Na3Ba3As2Bi [P-62m], (10-10) surface, 21.2 Å film
functional: HSE06
valence band maximum below the vacuum level: 2.33 eV

AsLi2S4Tl [I-42m], (100) face, 6.6 Å thick layer
functional: HSE12+SOC
valence band maximum below the vacuum level: 6.76 eV

δ-GaSe [P63mc], sheet, 2 layers
functional: HSE06@PBE
valence band maximum below the vacuum level: 5.87 eV
experimental value: GaSe (phase not stated): ionisation energy = 5.4 eV

HTe2V [R3m], 2D sheet, number of layers: 2
functional: rVV10
valence band maximum below the vacuum level: 5.01 eV